DFT results

Calculations on tetragonal CsRbSrI$_4$ (I4mm) with r2SCAN+rVV10 yield an ab-plane effective electron mass of 0.38 m0 and an electron effective mass along c of 0.57 m0.
Calculations on orthorhombic La$_3$Mg$_2$Au$_3$Sn (Amm2) with DFT-r2SCAN yield an absorption cross section per unit volume of a small sphere in water from 400 to 700 nm of 18 μm²/μm³ and an absorption cross section per unit volume of a small sphere in water from 700 to 1350 nm of 4.5 μm²/μm³.
Calculations on hexagonal LaAl$_2$ (lanthanum dialuminide) (P6/mmm) with DFT-r2SCAN yield a reflection dip wavelength λ$_{dip}$ of 650 nm and a R at the reflectance dip of 46 %.
Calculations on Ba2TcO4 (I4/mmm) with r2SCAN shifted to the HSE06 gap yield a long-wavelength index of refraction of 2.26, an optical dielectric constant of 5.12, a RI at 589 nm of 2.40, a zero-frequency electronic birefringence Δn(0) of 0.128, a birefringence Δn at 589 nm of 0.229 and a constringence of 9.9.
With r2SCAN+U+rVV10, we obtain for monoclinic Tl$_3$NiCl$_6$ (P2$_1$/c) an atomic volume of 26.0 A^3/atom.
With DFT-r2SCAN, we obtain for Sc3MgPd4 (R-3m) a G of 37.4 GPa, a Young's modulus of elasticity of 101 GPa, a Poisson coefficient of 0.35, a mass density of 6.98 g/cm³, a bulk modulus of 115 GPa and a universal anisotropy index A^U of 0.28.
With DFT-HSE06, we obtain for monoclinic Fr$_2$Tl$_3$Cl$_5$ (C2/m) a theoretical direct band gap of 3.80 eV, a bandgap calculated with spin–orbit coupling (SOC) of 3.62 eV and a theoretical minimum direct band gap with spin-orbit coupling of 3.62 eV.
Calculations on tetragonal Nb$_2$FeRu$_5$B$_2$ (P4/mbm) with DFT-r2SCAN yield a formation energy from the elements of -0.45 eV/atom.